HSEsol gives ZrFePd$_2$ (#139) a C13 of 136.1 GPa, a C33 of 275.8 GPa, a C44 of 85.25 GPa, a maximum atom-resolved spin moment of 3.335 μ_B, a Poisson's ratio from the Hill-averaged bulk and shear moduli of 0.327 and a polycrystalline longitudinal sound velocity of 5.121 km s⁻¹. DFT (PBEsol) predicts that Nb2WAl (P4/mmm) has a C13 of 150.9 GPa, a C33 of 255.5 GPa, a C44 of 94.36 GPa, a Poisson's ratio from the Hill-averaged bulk and shear moduli of 0.323, a polycrystalline longitudinal sound velocity of 5.450 km s⁻¹ and a polycrystalline shear wave velocity of 2.788 km s⁻¹. DFT (PBEsol) predicts that RaAgSCl (P4/nmm) has a C13 of 35.96 GPa, a C33 of 62.63 GPa, a C44 of 19.61 GPa, a Poisson's ratio from the Hill-averaged bulk and shear moduli of 0.337, a polycrystalline longitudinal sound velocity of 3.143 km s⁻¹ and a polycrystalline shear wave velocity of 1.560 km s⁻¹. DFT (PBEsol) gives Sc$_2$FeZn$_4$Ge$_2$ (#139) a C13 of 72.38 GPa, a C33 of 145.2 GPa, a C44 of 51.16 GPa, a maximum atom-resolved spin moment of 2.139 μ_B, a Poisson's ratio from the Hill-averaged bulk and shear moduli of 0.279 and a polycrystalline longitudinal sound velocity of 5.108 km s⁻¹. DFT (PBEsol) predicts that MgSc$_2$SiSe$_6$ (#148) has a C13 of 33.45 GPa, a C33 of 109.1 GPa, a C44 of 28.72 GPa, a Poisson's ratio from the Hill-averaged bulk and shear moduli of 0.270, a polycrystalline longitudinal sound velocity of 4.265 km s⁻¹ and a polycrystalline shear wave velocity of 2.392 km s⁻¹. DFT (PBEsol) gives ordered Ba$_{0.5}$Sr$_{0.5}$Cd (#160) a C13 of 10.22 GPa, a C33 of 11.68 GPa, a C44 of 6.66 GPa, a Poisson's ratio from the Hill-averaged bulk and shear moduli of 0.268, a polycrystalline longitudinal sound velocity of 2.393 km s⁻¹ and a polycrystalline shear wave velocity of 1.347 km s⁻¹. DFT (PBEsol) predicts that InAl$_4$P$_2$As$_3$ (#119) has a C13 of 56.92 GPa, a C33 of 106.6 GPa, a C44 of 49.09 GPa, a Poisson's ratio from the Hill-averaged bulk and shear moduli of 0.280, a H$_V$ (empirical estimate) of 5.769 GPa and a polycrystalline longitudinal sound velocity of 5.805 km s⁻¹. r2SCAN meta-GGA predicts that Ti$_2$TaNbNi$_2$Al$_{10}$ (#139) has a C13 of 75.48 GPa, a C33 of 231.4 GPa, a C44 of 94.65 GPa, a maximum atom-resolved spin moment of 0.593 μ_B, a Poisson's ratio from the Hill-averaged bulk and shear moduli of 0.243 and a polycrystalline longitudinal sound velocity of 6.831 km s⁻¹. DFT (PBEsol) predicts that InGaMgS$_4$ (#160) has a C13 of 62.16 GPa, a C33 of 87.12 GPa, a C44 of 22.75 GPa, a Poisson's ratio from the Hill-averaged bulk and shear moduli of 0.400, a polycrystalline longitudinal sound velocity of 4.959 km s⁻¹ and a polycrystalline shear wave velocity of 2.024 km s⁻¹. DFT (PBEsol) predicts that SrAl$_2$PtO$_6$ (#148) has a C13 of 47.33 GPa, a C33 of 184.7 GPa, a C44 of 29.63 GPa, a median of the optical transition energies of 7.598 eV, a Poisson's ratio from the Hill-averaged bulk and shear moduli of 0.285 and a polycrystalline longitudinal sound velocity of 5.990 km s⁻¹. r2SCAN meta-GGA gives ZrTiPt$_2$Si$_2$ (#160) a C13 of 115.0 GPa, a C33 of 283.9 GPa, a C44 of 65.04 GPa, a Poisson's ratio from the Hill-averaged bulk and shear moduli of 0.315, a polycrystalline longitudinal sound velocity of 5.456 km s⁻¹ and a polycrystalline shear wave velocity of 2.835 km s⁻¹. HSE06 hybrid DFT predicts that Zr2MnZn (P4/mmm) has a C13 of 90.67 GPa, a C33 of 206.7 GPa, a C44 of 84.15 GPa, a Poisson's ratio from the Hill-averaged bulk and shear moduli of 0.275, a polycrystalline longitudinal sound velocity of 5.524 km s⁻¹ and a polycrystalline shear wave velocity of 3.077 km s⁻¹.